| Crystal | Space group | Theory | Result |
|---|---|---|---|
| CeThO4 | R-3m | HSE06 | theoretical E_g (direct) 3.73 eV; ρ 8.75 g/cm³; decomposition energy ΔE_d (compound minus competing phases) 12 meV per atom |
| Mg4InSbTe4 | Cm | HSE06 | theoretical E_g (direct) 2.28 eV; ρ 4.10 g/cm³; decomposition energy ΔE_d (compound minus competing phases) 48 meV per atom |
| ordered Cs2In1.5Al0.5SiP4 | C2 | HSE06 | theoretical E_g (direct) 2.33 eV |
| BaCu2VO5 | P2_12_12_1 | HSE06 | theoretical E_g (direct) 3.14 eV |
| CaScAl3O7 | P-1 | HSEsol | theoretical E_g (direct) 6.24 eV; ρ 2.92 g/cm³; decomposition energy ΔE_d (compound minus competing phases) 73 meV per atom |
| La6WN8 | Fm-3m | r²SCAN | theoretical E_g (direct) 0.66 eV |
| MgAl2SnN4 | I-4 | r2SCANh | theoretical E_g (direct) 3.39 eV; ρ 4.41 g/cm³; decomposition energy ΔE_d (compound minus competing phases) 40 meV per atom |
| CsTh2As3 | P-6m2 | r2SCAN+rVV10 | theoretical E_g (direct) 1.06 eV |
| MgHfSe3 | Fddd | HSE06 | theoretical E_g (direct) 1.75 eV |
| BaGeO3 | P212121 | HSE06 | theoretical E_g (direct) 5.55 eV; theoretical band gap including spin-orbit coupling 5.48 eV |
| Be3SiPS2Cl3 | Fmm2 | HSE06 | theoretical E_g (direct) 4.07 eV |
| Tl(OH)F2 | R3m | HSE06 | theoretical E_g (direct) 3.07 eV |